## cubic antiperovskite K3OI, Cl incorporated on the I sublattice, 1 in every 7 substituted
PBEsol results
a-axis length: 5.221 Å
mean dopant–neighbour distance over the 12 closest atoms: 3.634 Å
volume change per atom: -1.233 %

## Sr6Ca6SnSi5 [P-6]
r²SCAN results
formation energy per atom: -0.5 eV/atom

## monoclinic Ta1 Te4 [C2/c, monoclinic], Sc incorporated on the Ta sublattice, 1 in every 6 substituted
r²SCAN results
remark: doubtful
substitution energy E_sub: -2.2 eV

## orthorhombic Co3 Ir1 Si2 [Pmc21, orthorhombic], neutral O interstitial, 24 atoms/cell
PBEsol results
density of states within about 0.4 eV of the Fermi energy: 0.840 states/eV per atom
spin polarization ratio near the Fermi energy: -12.13 %
net magnetic moment of the simulation cell (spin only): 4.68 μ_B
highest spin magnetic moment among all atomic sites: 0.616 μ_B